DFT results

compound & space group & system & method & remark & formation enthalpy [eV] \\
\hline
tetragonal MgMoPt$_6$ & P4/mmm, No. 123 & neutral platinum vacancy defect ($\mathrm{Vac_{Pt}}$) (next to 4 Mo and 8 Pt), 32-atom cell, from the pure elements & DFT-r2SCAN & - & 1.6 \\
tetragonal MgLa$_2$Y & P4mm, No. 99 & neutral yttrium antisite on the lanthanum site ($\mathrm{Y_{La}}$) (next to 8 La and 4 Y), 32-atom cell, from the pure elements & SevenNet-0 (machine-learned potential) & - & 0.0 \\
rhombohedral Sc$_4$IrNi$_2$ & R$\bar{3}$m, No. 166 & neutral scandium vacancy defect ($\mathrm{Vac_{Sc}}$) (7-fold site), 28-atom cell, from the pure elements & MACE-MPA-0 (machine-learned potential) & - & 2.7 \\
rhombohedral CaCuF$_6$ & R$\bar{3}$, No. 148 & neutral interstitial hydrogen ($\mathrm{H_{i}}$), 32-atom cell, from the pure elements & PET-OMat-S (machine-learned potential) & - & -2.4 \\
cubic V$_3$Ir$_4$Al$_8$ & Pm$\bar{3}$m, No. 221 & neutral vanadium vacancy defect ($\mathrm{Va_{V}}$), 30-atom cell, from the pure elements & PET-OMat-S (machine-learned potential) & - & 0.0 \\
PdCd & P4/mmm & neutral Cd-on-Pd antisite, 32-atom cell, Pd-rich & PET-MAD-S 1.6 (machine-learned potential) & - & 2.0 \\
Cd3Zn3S4Se2 & P-4m2 & neutral Zn vacancy (next to 2 S and 2 Se), 24-atom cell, from the pure elements & PET-OMat-S (machine-learned potential) & - & 3.5 \\
NbTi5C6 & P2/m & neutral Nb-on-Ti antisite (site 2 of 3), 24-atom cell, from the pure elements & DFT-HSE06 & doubtful: it includes the strain energy of another functional's geometry & 0.5 \\
tetragonal Ti$_2$TaSn & P4$_2$/mmc, No. 131 & neutral tantalum antisite on the tin site ($\mathrm{Ta_{Sn}}$), 32-atom cell, from the pure elements & r2SCAN+SOC & - & 0.3 \\
Cd4S3Se & P-4m2 & neutral S vacancy (site 2 of 2), 32-atom cell, from the pure elements & DFT-PBEsol & - & 2.8 \\
trigonal Ti$_6$AuAs$_2$ & P31m, No. 157 & neutral titanium vacancy defect ($\mathrm{Vac_{Ti}}$) (11-fold site), 27-atom cell, from the pure elements & r2SCAN+SOC & doubtful: it includes the strain energy of another functional's geometry & 1.7 \\
Li2MgTiO4 & I-4m2 & neutral Li interstitial, 40-atom cell, from the pure elements & DFT-PBEsol & - & 0.3 \\
cubic NiSi$_2$ & Fm$\bar{3}$m, No. 225 & neutral nickel vacancy defect ($\mathrm{Vac_{Ni}}$), 24-atom cell, Si-rich & MS2 & doubtful: it includes the strain energy of another functional's geometry & 1.4 \\
MoRh7 & Fm-3m & neutral C interstitial, 32-atom cell, Rh-rich & r2SCAN+D3(BJ)-ATM & - & 1.0 \\
rhombohedral Pd$_8$AuSn$_6$ & R$\bar{3}$, No. 148 & neutral tin vacancy defect ($\mathrm{Vac_{Sn}}$), 30-atom cell, from the pure elements & r2SCAN+SOC & doubtful: it includes the strain energy of another functional's geometry & 2.2 \\
trigonal Ca$_3$Cu$_2$Mn$_2$Sb$_4$ & P$\bar{3}$m1, No. 164 & neutral antimony self-interstitial ($\mathrm{Sb_{i}}$), 33-atom cell, from the pure elements & MACE-MPA-0 (machine-learned potential) & - & -0.5 \\